According to DD-PBE0, a-In-Ga-Zn-O (In:Ga:Zn = 2:1:1) containing an O_i defect (at a site where it rests at charge 0 as a peroxide ion, with O bonded to Zn at 2.06 Å, In at 2.18 Å, In at 2.40 Å, and O bonded to In at 2.16 Å, In at 2.19 Å, Zn at 2.28 Å, Fermi level at the conduction band minimum, against ½O2) (remark: a learned potential made the glass; not checked against measurements, and a related check on crystals missed; a single hole may be bound too weakly; one site in one model) has a formation energy (charge -1) of 0.13 eV. At the RPBE//rev-vdW-DF2 level, atomic Rh adsorbed on Rh(111) precovered with 4.0 I per nm² (1.01 nm² cell) (remark: the same calculation in rev-vdW-DF2 missed its lab check on clean surfaces) shows a formation energy (against Rh(s)) of 1.03 eV and a change in adsorption energy from the clean surface (positive if weaker) of -0.33 eV. At the DD-PBE0 level, fluorine substituting for oxygen in amorphous indium gallium zinc oxide (In:Ga:Zn = 3:1:2) (at an O site originally bonded to Zn at 1.93 Å, Zn at 1.94 Å, In at 2.05 Å, Fermi level at the conduction band minimum, against ½F2 and ½O2) (remark: a learned potential made the glass; not checked against measurements; one site in one model) shows a formation energy (charge +1) of -0.72 eV and a formation energy (charge -1) of 0.52 eV. At the optB88-vdW//rev-vdW-DF2 level, SiClCH3 adsorbed on Si-terminated TiSi(210) (axes b < c < a) (remark: the same calculation in rev-vdW-DF2 missed its lab check) shows a formation energy (against CH4(g), SiH4(g), HCl(g) and H2(g)) of -1.46 eV. At the RPBE//rev-vdW-DF2 level, the molybdenum complex Mo(cyclo-CCHCHCHCH)(CH₂CHCH₂)(CO)₂ adsorbed on the (321) face of Mo (remark: the same calculation in rev-vdW-DF2 missed its lab check) shows a formation energy (against Mo(s), CH4(g), H2O(g) and H2(g)) of 11.17 eV. According to r²SCAN+rVV10//rev-vdW-DF2, cyclo[CCHCH(O)CHCHCH]* on Ir(111) (remark: the same calculation in rev-vdW-DF2 missed its lab check) has a formation energy (against H2O(g), CH4(g) and H2(g)) of 6.62 eV. At the r²SCAN+rVV10//rev-vdW-DF2 level, O adatom on the Ru(0001) surface with an initial O areal density of 7.9 nm⁻² (1.02 nm² cell) (remark: the same calculation in rev-vdW-DF2 missed its lab check on clean surfaces) shows a formation energy (against H2O(g) and H2(g)) of 0.26 eV and a change in adsorption energy from the clean surface (positive if weaker) of 0.98 eV. At the HISS level, interstitial O₂ in a-InGaZnO₄ (cooling rate 270 K/ps) (at a site beside a void where it rests at charge 0 as a triplet O2 molecule, with O bonded to no metal, and O bonded to In at 2.52 Å, Fermi level at the conduction band minimum, against O2 gas) (remark: a learned potential made the glass; not checked against measurements, and a related check on crystals missed; without dispersion; one site in one model) shows a formation energy (charge 0) of 0.85 eV, a formation energy (charge -1) of -0.33 eV and a formation energy (charge -2) of -0.88 eV. According to optB88-vdW//rev-vdW-DF2, CHNH₂ on Si-terminated MnP-type RhSi(011), axes b < a < c (remark: the same calculation in rev-vdW-DF2 missed its lab check) has a formation energy (against CH4(g), NH3(g) and H2(g)) of 1.12 eV. At the optB88-vdW//rev-vdW-DF2 level, CH3CC adsorbed on Si-terminated Mo5Si3(110) (remark: the same calculation in rev-vdW-DF2 missed its lab check) shows a formation energy (against CH4(g) and H2(g)) of 3.03 eV. According to r²SCAN+rVV10//rev-vdW-DF2, Ir(cyclo[CCHCHCHCH]) adsorbed on Si-terminated IrSi(011) (axes b < a < c) (remark: the same calculation in rev-vdW-DF2 missed its lab check) has a formation energy (against Ir(s), CH4(g) and H2(g)) of 6.14 eV. According to r²SCAN+rVV10//rev-vdW-DF2, adsorbed SiH₃SiH₂SiH₂ on Si-terminated tetragonal WSi₂(112) (remark: the same calculation in rev-vdW-DF2 missed its lab check) has a formation energy (against SiH4(g) and H2(g)) of -1.11 eV. According to rev-vdW-DF2, CH₃NHCH* on Cu(111) (remark: this method missed its lab check) has a formation energy (against CH4(g), NH3(g) and H2(g)) of 2.72 eV. According to DFT-HSE06, N on O's site in amorphous In-Ga-Zn oxide (In:Ga:Zn = 1:3:2) (at an O site originally bonded to Ga at 1.84 Å, Zn at 1.89 Å, In at 2.16 Å, Fermi level at the conduction band minimum, against ½N2 and ½O2) (remark: a learned potential made the glass; not checked against measurements, and a related check on crystals missed; a single hole may be bound too weakly; one site in one model; may include the glass's own relaxation) has a formation energy (charge 0) of 4.47 eV. At the DD-PBE0 level, self-trapped holes (a peroxide at charge +2) in amorphous In-Ga-Zn oxide (In:Ga:Zn = 4:2:3) (on atoms within a few Å of an O site at the top of the valence band, originally bonded to Zn at 1.91 Å, In at 2.11 Å, In at 2.12 Å, Fermi level at the conduction band minimum, against the perfect film) (remark: a learned potential made the glass; not checked against measurements, and a related check on crystals missed; a single hole may be bound too weakly; one site in one model) shows a formation energy (charge +1) of 1.93 eV. According to optB88-vdW//rev-vdW-DF2, CH₃CO on Ni-terminated δ-Ni₂Si(100), axes b < a < c (remark: the same calculation in rev-vdW-DF2 missed its lab check) has a formation energy (against CH4(g), H2O(g) and H2(g)) of 1.59 eV. According to rev-vdW-DF2, Co(cyclo[C(CHCH3)CHCHCHCH]) adsorbed on Al/Co-terminated CoAl(110) (remark: this method missed its lab check; the program warned about an electronic state) has a formation energy (against Co(s), CH4(g) and H2(g)) of 6.34 eV. At the optB88-vdW//rev-vdW-DF2 level, adsorbed CH₃NCH on Al/Ni-terminated NiAl(110) (remark: the same calculation in rev-vdW-DF2 missed its lab check) shows a formation energy (against CH4(g), NH3(g) and H2(g)) of 2.11 eV. According to optB88-vdW//rev-vdW-DF2, CH2C(O)NC adsorbed on Ni(111) (remark: the same calculation in rev-vdW-DF2 missed its lab check) has a formation energy (against CH4(g), NH3(g), H2O(g) and H2(g)) of 4.60 eV. According to r²SCAN+rVV10//rev-vdW-DF2, NH₂ on Mo/N-terminated β-Mo₂N(001) (remark: the same calculation in rev-vdW-DF2 missed its lab check) has a formation energy (against NH3(g) and H2(g)) of -1.12 eV. According to r²SCAN+rVV10, the hydrogen interstitial (H_i) in the vicinity of the monolayer MoS₂/a-HfO₂ interface (0.2 Å into the amorphous HfO2 from interface 1, bonded to 1 O at charge +1, bonded to 1 Hf at charge -1, Fermi level at the VBM of monolayer MoS2, against H2 molecules) (remark: one site in one model; not checked against measurements) has a formation energy (charge +1) of -2.14 eV and a formation energy (charge -1) of 2.43 eV. At the rev-vdW-DF2 level, PO* on Al-terminated RuAl(100) (remark: this method missed its lab check) shows a formation energy (against H2O(g), PH3(g) and H2(g)) of -1.61 eV. At the optB88-vdW//rev-vdW-DF2 level, SiCl2OC(CH3)(CHC(CH3)(O)) adsorbed on Ni/Si-terminated NiSi(010) (axes b < a < c) (remark: the same calculation in rev-vdW-DF2 missed its lab check) shows a formation energy (against CH4(g), H2O(g), SiH4(g), HCl(g) and H2(g)) of 0.14 eV. At the rev-vdW-DF2 level, CH3N(CH2)CHCH(O)N(CH3)CH3 adsorbed on Co(0001) (remark: this method missed its lab check) shows a formation energy (against CH4(g), NH3(g), H2O(g) and H2(g)) of 5.66 eV.